DFT results

PBE run on NaLaO2(11-20) slab [R-3m], 7.2 Å thick film finished: electron affinity (EA) = 1.3 eV
HSE06@PBE run on black ZnP2(001) slab, 11.2 Å thick film finished: electron affinity (EA) = 4.7 eV
PBEsol run on Zr2N2O(001) slab [Pnma], 8.4 Å thick film finished: electron affinity (EA) = 3.7 eV
PBE run on VPtSi, (110)-oriented film, thickness t ≈ 8 Å (ordered-cell indices), Pb substitution at the outermost Si sites finished: electron affinity (EA) = 4.4 eV
LDA run on MoSeTe [R3m], free-standing 2D crystal, 3-layer (remark: doubtful) finished: electron affinity (EA) = 5.6 eV
WC run on ordered Ga0.25Al0.75P0.25As0.75(010) slab [Cm], 10.0 Å thick film finished: electron affinity (EA) = 4.6 eV
PBEsol run on SnGe2N4 [P21/m], (010) surface, 6.4 Å film finished: electron affinity (EA) = 5.5 eV
PBE run on ordered Sn0.5Ge0.5Se [Pmc2_1], free-standing 2D crystal, layer number N = 1 (remark: doubtful) finished: electron affinity (EA) = 3.4 eV
r2SCAN run on ordered In0.5Ga0.5Sb(11-20) slab [P3m1], 9.1 Å thick film finished: electron affinity (EA) = 3.8 eV
PW91 run on chalcopyrite MgSiN2(110) slab [I-42d], 9.8 Å thick film finished: electron affinity (EA) = 2.8 eV
r2SCAN+rVV10 run on ZrI2 [Pmn21], sheet, 2 layers (remark: doubtful: the result may have an error that comes from the set-up or the analysis) finished: electron affinity (EA) = 3.8 eV
r2SCAN+rVV10 run on MoS2, free-standing 2D crystal finished: electron affinity (EA) = 4.4 eV
r2SCAN run on SiO2, (001)-oriented film, approximately 8 Å thick, with Hf on the outermost Si sites finished: electron affinity (EA) = 1.2 eV
RPBE+D3 run on SnS2, free-standing 2D crystal finished: electron affinity (EA) = 5.1 eV
HSE06@PBE run on Li2LuCl5(100) slab [I4/m], 8.1 Å thick film finished: electron affinity (EA) = 3.3 eV
HSE06@PBE run on Li3AuS2(010) slab [Ibam], 5.6 Å thick film finished: electron affinity (EA) = 1.7 eV